HfPt2S3Se3 [Cm]
functional: SCAN+rVV10
calculated Eg: 0.94 eV

Au8 Cd1 Cu5 Zn2 [Cm], dopants on mutually distant sites
functional: r2SCAN+SOC
D(E) averaged from about 0.4 eV below to about 0.4 eV above EF: 0.277 states/eV per atom